Relaxed structures from a DFT study of an N vacancy near the interface of amorphous Al2O3 on amorphous Si3N4

They can include metastable forms and reference structures, such as a clean host or a free molecule. Learned potentials proposed many of the starting structures, and made any amorphous part.

A periodic cell (Al52N71O78Si54, charge +2, net moment 1 μB), relaxed in HSE06:
255
Lattice="11 0 0 0 11 0 0 0 22.616" pbc="T T T"
Si 0.841 6.236 0.13
Si 5.731 1.13 0.238
O 0.039 4.791 0.227
N 6.542 2.655 0.266
N 4.478 4.867 0.325
N 10.688 1.933 0.405
O 0.016 7.574 0.523
N 0.141 10.273 0.452
Si 10.121 8.926 0.7
N 2.19 3.289 0.811
Si 5.951 4.201 0.775
Al 2.039 9.996 0.793
Al 8.708 2.358 0.97
O 8.452 0.567 1.118
Si 3.091 1.843 1.089
N 2.156 6.092 1.192
Si 3.087 4.664 1.317
Si 3.332 7.313 1.33
N 6.771 9.149 1.369
Si 0.233 0.691 1.512
N 1.936 0.683 1.578
N 8.784 6.004 1.657
N 5.864 0.463 1.845
N 2.715 8.767 1.976
Si 7.392 10.693 2.027
N 9.459 8.994 2.242
N 6.413 4.657 2.354
N 4.709 6.986 2.364
Si 5.984 8.135 2.441
N 4.031 2.136 2.514
Si 8.773 7.43 2.629
N 8.809 3.143 2.686
Si 8.141 4.726 2.668
N 3.597 4.615 3.036
N 10.895 0.313 3.13
Si 4.791 0.761 3.11
Si 5.099 5.431 3.204
N 7.176 7.399 3.331
Si 3.409 9.166 3.456
Si 9.674 10.129 3.573
N 8.057 10.774 3.629
Si 1.462 0.771 3.833
Si 3.324 3.074 3.765
N 3.223 10.905 3.792
N 1.717 2.465 3.97
N 9.61 7.2 4.032
N 0.389 4.863 4.116
Si 8.881 3.104 4.442
N 8.447 4.969 4.444
N 5.624 0.691 4.552
Si 10.22 5.8 4.697
Si 7.273 6.379 4.736
N 5.714 5.641 4.798
Si 7.248 0.45 4.995
Si 0.72 3.514 4.992
N 2.947 8.769 5.068
N 10.06 9.5 5.118
N 7.689 2.199 5.284
N 4.059 2.823 5.341
N 1.31 0.087 5.445
N 10.241 2.786 5.504
Si 2.896 10.474 5.541
Si 9.389 7.968 5.588
Si 4.937 1.435 5.923
N 7.68 7.478 5.959
N 10.304 6.666 6.208
N 7.258 10.314 6.331
Si 10.982 10.406 6.26
Si 5.236 5.519 6.442
N 1.522 3.698 6.515
Si 3.026 7.804 6.48
N 3.875 0.305 6.613
Si 3.192 3.445 6.713
N 4.695 7.228 6.721
Si 7.225 2.91 6.824
N 9.843 0.492 6.984
N 3.817 4.955 7.055
Si 7.238 8.663 7.077
N 6.098 1.643 7.176
Si 10.077 2.159 7.18
N 1.899 6.724 7.207
N 6.324 4.381 7.261
N 0.525 9.42 7.55
Si 8.458 10.686 7.508
Si 0.221 6.496 7.569
N 8.865 8.979 7.603
N 8.661 2.857 7.828
N 3.249 8.99 7.788
N 3.548 2.524 8.123
Si 3.572 0.834 8.226
Si 0.901 3.92 8.15
Si 4.611 8.003 8.242
Si 2.974 5.835 8.254
N 0.285 2.373 8.48
N 10.727 5.077 8.47
N 6.242 8.426 8.544
Si 10.238 8.867 8.57
Si 1.88 9.649 8.597
N 2.079 0.322 8.784
Si 6.318 1.094 8.814
N 7.686 0.038 9.007
Si 6.075 4.056 9.047
N 10.758 7.381 8.952
N 2.183 4.589 9.068
N 4.819 0.463 9.358
N 3.856 6.892 9.375
Si 8.326 3.234 9.492
N 6.736 2.536 9.564
Si 3.3 3.423 9.599
N 7.541 4.798 9.59
Si 1.222 1.522 9.682
Si 10.617 6.054 9.948
N 9.97 9.808 9.913
N 4.699 4.314 10
N 1.655 9.15 10.23
Si 6.237 8.436 10.286
Si 8.437 10.32 10.412
N 2.378 2.432 10.621
Al 3.107 8.118 10.695
N 9.381 3.061 10.827
O 6.334 6.749 10.83
N 4.74 9.1 10.816
Si 7.706 5.75 10.897
O 9.237 6.237 10.883
Si 0.339 10.032 10.933
Si 4.618 10.843 10.936
N 0.317 0.822 10.98
Al 4.611 5.803 11.056
O 0.741 5.92 11.067
N 7.517 9.054 11.186
Si 9.877 1.588 11.569
N 8.695 0.413 11.661
O 3.287 0.097 11.917
O 3.47 6.903 11.937
N 5.702 0.433 12.115
Al 2.668 1.748 12.315
Al 9.24 3.981 12.438
O 7.704 4.995 12.434
O 10.985 9.53 12.382
O 4.987 5.157 12.801
Al 0.95 5.797 12.768
Al 7.379 0.308 12.875
Al 7.308 8.469 12.969
O 3.999 2.763 13.085
O 9.829 2.312 13.185
O 10.578 4.7 13.256
Al 5.363 1.755 13.425
O 2.001 4.443 13.351
Al 4.751 10.244 13.389
O 6.169 7.244 13.462
Al 4.309 7.266 13.479
O 1.436 1.707 13.71
O 1.153 7.178 13.722
Al 9.934 9.726 13.675
Al 6.503 5.496 13.813
O 8.876 8.272 13.801
O 7.098 1.782 13.905
Al 0.647 3.368 13.921
Al 3.693 4.403 13.937
O 3.933 8.87 13.908
O 6.62 9.853 13.888
O 8.745 10.906 14.246
O 4.493 0.588 14.48
Al 8.799 1.711 14.832
O 3.824 6.17 14.777
O 0.272 9.868 14.853
Al 0.981 0.538 15.043
Al 0.87 8.203 15.008
O 7.851 5.973 15.091
O 5.95 4.279 15.155
Al 8.805 7.428 15.394
O 8.735 3.424 15.489
Al 7.453 10.262 15.549
O 10.489 1.256 15.723
O 0.54 3.574 15.697
O 3.374 3.685 15.662
O 10.513 7.402 15.955
O 2.312 0.136 16.111
Al 4.234 0.259 16.193
Al 7.453 4.572 16.184
Al 3.086 6.768 16.225
O 2.175 8.283 16.197
O 8.079 8.766 16.336
O 8.143 0.867 16.419
Al 4.936 3.462 16.495
O 6.014 10.673 16.467
Al 10.049 3.58 16.65
O 1.744 5.688 16.608
Al 1.962 3.937 16.691
O 4.87 1.759 16.881
Al 0.15 6.291 17.17
Al 6.599 1.304 17.282
Al 2.293 9.721 17.259
Al 9.867 0.818 17.356
O 6.807 3.188 17.364
O 9.757 5.196 17.354
O 6.776 5.671 17.58
O 3.943 10.115 17.589
O 4.124 6.828 17.65
O 9.558 2.498 17.97
O 4.533 4.153 18.09
O 9.479 10.208 18.09
Al 5.816 6.968 18.224
Al 8.148 8.955 18.208
O 1.464 3.436 18.323
O 6.327 8.607 18.323
O 0.426 0.808 18.395
O 1.27 9.278 18.586
Al 5.386 10.116 18.604
Al 6.284 4.31 18.739
O 6.682 0.392 18.844
O 0.76 6.445 18.805
O 8.909 7.467 18.855
Al 3.605 6.256 19.284
Al 10.902 10.278 19.268
Al 1.435 1.927 19.417
Al 9.144 5.775 19.365
Al 9.156 3.162 19.52
Al 3.973 3.396 19.636
O 7.871 4.473 19.623
O 3.226 1.815 19.696
O 10.295 4.475 19.784
O 5.312 6.174 19.847
Al 1.216 7.839 19.837
Al 1.056 4.817 19.893
O 2.903 4.819 19.967
O 3.029 7.763 19.976
O 5.65 3.44 20.212
O 7.913 9.457 20.174
O 4.484 10.197 20.15
Al 7.847 0.307 20.295
O 8.072 2.092 20.384
O 10.811 8.795 20.415
O 9.738 0.254 20.47
Al 9.161 8.183 20.615
O 1.39 0.57 20.744
Al 3.292 0.383 20.94
O 0.995 3.169 20.931
O 9.05 6.452 21.098
Al 4.066 8.731 21.143
Al 7.162 3.398 21.239
O 1.103 6.338 21.15
O 5.874 8.101 21.467
Al 10.9 0.536 21.681
O 6.644 0.085 21.821
Al 5.309 6.326 21.782
O 2.88 9.816 21.924
Al 7.027 9.27 22.093
O 6.794 5.242 22.224
O 8.729 3.708 22.308
O 8.832 8.793 22.312
N 4.079 1.252 22.436
O 3.888 7.422 22.419
Al 8.718 5.46 22.517
Si 0.708 3.3 22.564

A periodic cell (Al52N71O78Si54, charge +1), relaxed in HSE06:
255
Lattice="11 0 0 0 11 0 0 0 22.616" pbc="T T T"
Si 0.823 6.235 0.141
O 0.025 4.787 0.233
Si 5.721 1.12 0.256
N 6.537 2.642 0.263
N 4.454 4.828 0.31
N 10.677 1.926 0.398
O 10.98 7.57 0.513
N 0.139 10.266 0.464
Si 10.1 8.926 0.714
N 2.171 3.282 0.821
Si 5.925 4.181 0.785
Al 2.046 9.982 0.862
Al 8.684 2.361 0.978
O 8.448 0.568 1.135
Si 3.077 1.843 1.117
N 2.138 6.093 1.193
Si 3.072 4.664 1.326
Si 3.329 7.31 1.359
Si 0.197 0.687 1.519
N 6.763 9.143 1.468
N 1.91 0.69 1.65
N 8.717 6.033 1.667
N 5.868 0.484 1.863
N 2.763 8.774 2.015
Si 7.384 10.693 2.057
N 4.71 6.935 2.323
N 9.439 9 2.252
N 6.392 4.622 2.363
N 4.032 2.146 2.518
Si 8.643 7.476 2.633
Si 5.8 8.282 2.627
N 8.802 3.155 2.686
Si 8.111 4.732 2.675
N 3.584 4.618 3.041
N 10.877 0.317 3.135
Si 4.793 0.771 3.127
Si 5.09 5.451 3.191
N 7.087 7.457 3.385
Si 3.642 9.158 3.449
Si 9.669 10.133 3.58
N 8.061 10.792 3.651
Si 1.498 0.758 3.768
Si 3.321 3.083 3.768
N 3.275 10.915 3.783
N 1.718 2.466 3.967
N 9.511 7.198 4.03
N 0.36 4.865 4.099
Si 8.879 3.119 4.444
N 8.43 4.967 4.45
N 5.641 0.725 4.562
Si 10.188 5.809 4.67
Si 7.258 6.41 4.743
N 5.706 5.64 4.802
Si 7.254 0.465 5.009
Si 0.717 3.519 4.975
N 3.022 8.784 5.064
N 10.058 9.495 5.122
N 7.7 2.209 5.299
N 4.058 2.834 5.346
N 1.323 0.076 5.4
N 10.241 2.8 5.507
Si 2.913 10.475 5.496
Si 9.373 7.968 5.584
Si 4.933 1.444 5.927
N 7.68 7.465 6.009
N 10.325 6.684 6.178
Si 0.004 10.412 6.237
N 7.262 10.324 6.345
Si 5.242 5.519 6.442
N 1.522 3.718 6.504
Si 3.062 7.832 6.468
N 3.865 0.313 6.606
Si 3.19 3.455 6.71
N 4.716 7.224 6.745
Si 7.227 2.916 6.828
N 9.859 0.497 6.979
N 3.825 4.957 7.065
Si 7.244 8.673 7.096
N 6.095 1.653 7.184
Si 10.081 2.166 7.173
N 1.92 6.748 7.198
N 6.328 4.383 7.273
Si 0.239 6.515 7.544
N 0.54 9.438 7.545
Si 8.472 10.696 7.509
N 8.868 8.994 7.623
N 8.664 2.855 7.837
N 3.27 8.993 7.813
N 3.539 2.53 8.124
Si 0.903 3.935 8.136
Si 3.572 0.837 8.216
Si 2.979 5.85 8.247
Si 4.622 8.002 8.256
N 10.731 5.095 8.45
N 0.291 2.388 8.476
N 6.247 8.441 8.567
Si 10.254 8.883 8.564
Si 1.893 9.655 8.596
N 2.084 0.329 8.793
Si 6.322 1.099 8.815
N 10.779 7.395 8.936
N 7.698 0.052 9.012
Si 6.074 4.057 9.051
N 2.182 4.605 9.064
N 4.821 0.466 9.354
N 3.864 6.892 9.391
Si 8.325 3.234 9.497
N 6.736 2.538 9.575
Si 3.296 3.435 9.594
N 7.54 4.798 9.599
Si 1.226 1.536 9.677
Si 10.622 6.068 9.929
N 9.982 9.811 9.919
N 4.7 4.315 10.008
N 1.663 9.159 10.234
Si 6.242 8.448 10.3
Si 8.448 10.327 10.411
N 2.376 2.448 10.624
Al 3.113 8.126 10.698
N 9.383 3.067 10.831
O 6.339 6.759 10.841
N 4.746 9.109 10.842
Si 7.712 5.76 10.895
O 9.238 6.26 10.863
Si 0.35 10.043 10.934
Si 4.619 10.854 10.933
N 0.323 0.833 10.979
Al 4.608 5.813 11.051
O 0.733 5.928 11.063
N 7.526 9.064 11.194
Si 9.884 1.594 11.569
N 8.704 0.418 11.665
O 3.289 0.109 11.916
O 3.469 6.91 11.945
N 5.704 0.446 12.111
Al 2.671 1.759 12.312
Al 9.242 3.983 12.44
O 7.715 5.009 12.437
O 10.997 9.549 12.387
O 4.989 5.17 12.808
Al 0.949 5.805 12.764
Al 7.38 0.311 12.87
Al 7.315 8.473 12.972
O 4.002 2.772 13.089
O 9.835 2.317 13.188
O 10.581 4.706 13.256
Al 5.363 1.758 13.426
O 2.002 4.452 13.35
Al 4.752 10.246 13.378
Al 4.315 7.268 13.484
O 6.176 7.251 13.472
O 1.44 1.711 13.711
O 1.14 7.185 13.724
Al 9.94 9.73 13.677
Al 6.51 5.502 13.819
O 8.882 8.275 13.806
O 7.099 1.784 13.904
Al 0.649 3.372 13.92
Al 3.694 4.412 13.941
O 3.938 8.874 13.913
O 6.623 9.859 13.881
O 8.749 10.908 14.248
O 4.485 0.588 14.472
Al 8.797 1.71 14.836
O 3.822 6.178 14.786
O 0.275 9.871 14.858
Al 0.985 0.541 15.046
Al 0.87 8.204 15.019
O 7.854 5.976 15.099
O 5.954 4.284 15.159
Al 8.805 7.434 15.404
O 8.735 3.421 15.489
Al 7.457 10.263 15.547
O 10.492 1.26 15.724
O 0.545 3.568 15.695
O 3.375 3.695 15.665
O 10.512 7.409 15.964
O 2.315 0.134 16.112
Al 4.24 0.254 16.188
Al 7.458 4.574 16.195
Al 3.082 6.767 16.239
O 2.179 8.287 16.203
O 8.071 8.768 16.338
O 8.143 0.869 16.423
O 6.014 10.683 16.441
Al 4.936 3.463 16.497
Al 10.052 3.571 16.649
O 1.732 5.69 16.602
Al 1.961 3.94 16.696
O 4.865 1.76 16.871
Al 0.138 6.287 17.178
Al 6.59 1.295 17.282
O 9.753 5.186 17.332
Al 2.296 9.725 17.27
Al 9.873 0.818 17.359
O 6.805 3.183 17.363
O 6.762 5.666 17.59
O 3.948 10.122 17.597
O 4.109 6.821 17.669
O 9.557 2.497 17.976
O 4.529 4.142 18.095
O 9.501 10.201 18.055
Al 5.804 6.963 18.246
Al 8.147 8.959 18.22
O 1.458 3.434 18.322
O 6.307 8.605 18.315
O 0.429 0.812 18.402
O 1.268 9.281 18.591
Al 5.37 10.106 18.644
Al 6.277 4.296 18.741
O 6.653 0.395 18.849
O 0.766 6.445 18.804
O 8.903 7.448 18.843
Al 3.592 6.273 19.314
Al 10.89 10.275 19.264
Al 1.43 1.932 19.431
Al 9.116 5.778 19.398
Al 9.15 3.155 19.529
Al 3.964 3.401 19.649
O 7.86 4.464 19.628
O 3.219 1.82 19.715
O 10.281 4.484 19.781
Al 1.2 7.839 19.847
Al 1.044 4.826 19.907
O 5.297 6.191 19.87
O 2.891 4.823 19.968
O 3.009 7.779 19.991
O 7.944 9.464 20.08
O 5.644 3.434 20.213
O 4.457 10.193 20.176
Al 7.832 0.286 20.308
O 8.06 2.081 20.388
O 10.791 8.791 20.409
O 9.735 0.254 20.466
Al 9.131 8.198 20.616
O 1.384 0.576 20.756
O 0.98 3.177 20.932
Al 3.271 0.38 20.969
O 9.009 6.466 21.112
Al 7.152 3.393 21.248
O 1.081 6.336 21.154
Al 4.043 8.732 21.184
O 5.869 8.114 21.509
Al 10.893 0.521 21.688
O 6.635 0.053 21.841
Al 5.285 6.327 21.83
O 2.858 9.823 21.962
O 6.769 5.231 22.229
O 8.714 3.718 22.31
O 8.806 8.83 22.306
Al 6.979 9.247 22.255
O 3.856 7.403 22.418
N 4.063 1.24 22.464
Al 8.665 5.474 22.536
Si 0.694 3.299 22.572

A periodic cell (Al52N71O78Si54, net moment 1 μB), relaxed in HSE06:
255
Lattice="11 0 0 0 11 0 0 0 22.616" pbc="T T T"
Si 0.861 6.228 0.145
Si 5.823 1.154 0.227
N 6.613 2.681 0.21
O 0.08 4.775 0.231
N 4.505 4.831 0.281
N 10.712 1.93 0.414
O 10.984 7.545 0.513
N 0.146 10.236 0.464
Si 10.114 8.913 0.722
N 2.243 3.276 0.773
Si 5.979 4.19 0.761
Al 2.076 9.954 0.79
Al 8.769 2.357 0.961
O 8.576 0.549 1.127
Si 3.144 1.813 1.051
N 2.184 6.09 1.184
Si 3.12 4.655 1.297
N 1.965 0.67 1.367
Si 3.357 7.327 1.374
Si 0.294 0.67 1.52
N 6.755 9.185 1.506
N 8.748 6.029 1.674
N 6.063 0.654 1.837
N 2.768 8.787 1.997
Si 7.459 10.734 2.044
N 4.74 6.921 2.308
N 9.455 8.991 2.265
N 6.417 4.617 2.351
N 4.031 2.041 2.503
Si 8.652 7.47 2.642
N 8.823 3.153 2.682
Si 8.128 4.727 2.671
Si 5.789 8.296 2.668
Si 4.794 0.577 2.992
N 3.619 4.551 3.005
N 10.939 0.298 3.147
Si 5.096 5.432 3.169
N 7.096 7.442 3.382
Si 3.621 9.373 3.397
Si 9.696 10.128 3.592
Si 3.33 2.999 3.729
N 8.099 10.801 3.659
N 2.966 10.995 3.909
Si 1.385 0.801 4.023
N 1.676 2.489 3.975
N 9.511 7.198 4.043
N 0.351 4.894 4.12
Si 8.849 3.094 4.437
N 5.576 0.622 4.522
N 8.421 4.957 4.453
Si 10.161 5.806 4.692
Si 7.239 6.395 4.737
N 5.691 5.625 4.793
Si 7.2 0.428 4.981
Si 0.694 3.541 4.978
N 2.977 8.819 5.067
N 10.036 9.49 5.157
N 7.649 2.188 5.278
N 4.032 2.788 5.334
N 10.217 2.781 5.5
N 1.205 0.172 5.633
Si 9.345 7.959 5.589
Si 2.781 10.47 5.567
Si 4.885 1.37 5.88
N 7.653 7.444 6.012
N 10.278 6.674 6.207
N 7.214 10.292 6.341
Si 10.902 10.4 6.337
Si 5.207 5.51 6.424
Si 3.027 7.844 6.446
N 1.499 3.707 6.505
N 3.817 0.287 6.63
Si 3.171 3.428 6.69
N 4.677 7.215 6.741
Si 7.173 2.891 6.809
N 9.764 0.492 7.035
N 3.787 4.943 7.042
Si 7.198 8.647 7.091
N 6.048 1.62 7.165
Si 10.037 2.158 7.172
N 1.883 6.75 7.197
N 6.284 4.366 7.263
Si 8.386 10.678 7.532
Si 0.207 6.51 7.559
N 0.47 9.414 7.609
N 8.806 8.983 7.662
N 8.619 2.861 7.818
N 3.221 8.975 7.833
N 3.5 2.523 8.127
Si 0.881 3.919 8.127
Si 3.533 0.831 8.22
Si 2.946 5.84 8.226
Si 4.578 7.987 8.254
N 0.255 2.376 8.472
N 10.705 5.074 8.452
N 6.204 8.42 8.571
Si 10.186 8.852 8.608
Si 1.849 9.641 8.618
N 2.052 0.314 8.815
Si 6.269 1.093 8.807
N 7.629 0.036 9.036
Si 6.034 4.051 9.034
N 10.724 7.365 8.964
N 2.152 4.602 9.058
N 4.777 0.468 9.37
N 3.83 6.873 9.391
Si 8.286 3.231 9.477
N 6.698 2.534 9.556
Si 3.26 3.43 9.589
N 7.499 4.795 9.588
Si 1.189 1.528 9.674
Si 10.596 6.027 9.938
N 4.668 4.3 10.008
N 9.929 9.781 9.963
Si 6.205 8.435 10.302
N 1.623 9.145 10.256
Si 8.397 10.32 10.425
N 2.336 2.449 10.625
Al 3.079 8.113 10.696
N 9.345 3.063 10.816
O 6.307 6.745 10.846
N 4.711 9.098 10.848
Si 7.674 5.738 10.897
O 9.217 6.195 10.891
Si 0.314 10.039 10.946
Si 4.588 10.843 10.94
N 0.28 0.828 10.97
Al 4.574 5.804 11.037
O 0.714 5.9 11.068
N 7.487 9.048 11.205
Si 9.846 1.592 11.559
N 8.662 0.423 11.664
O 3.261 0.108 11.92
O 3.44 6.897 11.945
N 5.682 0.425 12.121
Al 2.654 1.758 12.304
Al 9.232 3.993 12.421
O 7.682 4.985 12.439
O 10.995 9.575 12.416
O 4.97 5.173 12.809
Al 0.94 5.799 12.767
Al 7.36 0.302 12.882
Al 7.309 8.463 12.98
O 3.991 2.765 13.087
O 9.815 2.318 13.175
O 10.57 4.699 13.256
Al 5.345 1.745 13.429
O 1.993 4.447 13.352
Al 4.75 10.229 13.39
Al 4.307 7.248 13.474
O 6.169 7.241 13.477
O 1.432 1.705 13.705
O 1.127 7.186 13.718
Al 9.938 9.725 13.704
Al 6.5 5.494 13.82
O 8.882 8.269 13.807
O 7.081 1.774 13.914
Al 0.639 3.364 13.914
Al 3.685 4.407 13.941
O 3.934 8.855 13.91
O 6.62 9.849 13.895
O 8.744 10.907 14.248
O 4.479 0.575 14.479
Al 8.798 1.71 14.831
O 3.816 6.17 14.784
O 0.278 9.864 14.879
Al 0.994 0.536 15.046
Al 0.88 8.199 15.024
O 7.864 5.976 15.089
O 5.963 4.288 15.158
Al 8.818 7.427 15.407
O 8.744 3.42 15.478
Al 7.468 10.266 15.557
O 10.499 1.26 15.707
O 0.559 3.562 15.687
O 3.387 3.689 15.663
O 10.525 7.405 15.966
O 2.326 0.133 16.111
Al 4.252 0.26 16.198
Al 7.475 4.578 16.19
Al 3.095 6.766 16.244
O 2.194 8.286 16.202
O 8.099 8.773 16.333
O 8.158 0.871 16.421
O 6.027 10.686 16.449
Al 4.952 3.47 16.5
Al 10.065 3.571 16.635
O 1.743 5.688 16.593
Al 1.972 3.938 16.693
O 4.886 1.766 16.868
Al 0.153 6.287 17.185
Al 6.613 1.306 17.287
O 9.772 5.183 17.309
Al 2.315 9.725 17.272
Al 9.907 0.818 17.354
O 6.823 3.192 17.357
O 6.786 5.672 17.574
O 3.968 10.12 17.592
O 4.139 6.818 17.658
O 9.584 2.498 17.961
O 9.555 10.201 18.041
O 4.549 4.152 18.094
Al 5.835 6.971 18.237
Al 8.198 8.961 18.219
O 1.486 3.434 18.316
O 6.347 8.607 18.297
O 0.464 0.819 18.378
O 1.304 9.282 18.599
Al 5.412 10.107 18.624
Al 6.303 4.315 18.738
O 6.69 0.4 18.842
O 0.8 6.447 18.802
O 8.945 7.44 18.826
Al 3.635 6.255 19.308
Al 10.938 10.291 19.279
Al 1.46 1.927 19.429
Al 9.15 5.785 19.41
Al 9.197 3.159 19.52
O 7.897 4.471 19.613
O 3.251 1.815 19.7
Al 4.002 3.393 19.657
O 10.319 4.493 19.761
Al 1.079 4.825 19.911
O 5.343 6.191 19.855
Al 1.238 7.836 19.855
O 2.926 4.814 19.971
O 3.051 7.761 19.975
O 8.009 9.468 20.035
O 5.687 3.441 20.197
O 4.515 10.18 20.155
Al 7.883 0.283 20.306
O 8.104 2.085 20.361
O 10.825 8.789 20.409
O 9.783 0.262 20.47
Al 9.162 8.207 20.619
O 1.407 0.554 20.72
O 1.003 3.165 20.916
Al 3.324 0.367 20.958
O 9.05 6.472 21.108
Al 7.213 3.415 21.219
O 1.115 6.336 21.153
Al 4.091 8.719 21.162
O 5.918 8.118 21.507
Al 10.94 0.513 21.709
O 6.728 0.053 21.822
Al 5.323 6.338 21.853
O 2.882 9.796 21.889
O 6.823 5.262 22.224
O 8.782 3.736 22.276
O 8.811 8.815 22.312
Al 6.993 9.252 22.306
N 4.174 1.239 22.406
O 3.897 7.414 22.422
Al 8.707 5.484 22.538
Si 0.746 3.282 22.57
